{"compound": "HgCr2S4", "space_group": "Fd-3m", "method": "RPBE", "volume per atom [Å3/atom]": 20.4}